Calculated properties

Crystal & Space group & Theory & Result \\
\hline
PbHg2Br3Cl3 & R3, #146 & HSE06 hybrid DFT & calculated minimum vertical gap between the valence and conduction bands 3.45 eV \\
SbOF & Pnma, #62 & r2SCAN meta-GGA & calculated band gap 3.97 eV \\
Zr2V3Os & R-3m, #166 & r2SCAN meta-GGA & calculated band gap 0.00 eV \\
CsAsF6 & R-3, #148 & r2SCAN meta-GGA & static k value 4.5 \\